Computed values

With ωB97M-V/C-PCM//B3LYP-D4 with no outer waters, we obtain for the aqueous-phase ligand substitution step [TiO(H2O)5]²⁺ + HF ⇄ [TiF(OH)(H2O)4]²⁺ + H2O (remark: not checked against measurements, and ωB97M-V/SMD's mean absolute error on binding constants is 8.1 log units) a log Keq at 25 °C of 3.5. Calculations on the ligand-exchange equilibrium [MoO(OH)4]⁻ + HF ⇌ [MoOF(OH)3]⁻ + H2O in water with r²SCAN-D4/SMD//B3LYP-D4 with no outer waters (remark: not checked against measurements, and ωB97M-V/SMD's mean absolute error on binding constants is 8.1 log units) yield a log Keq at 25 °C of 8.6.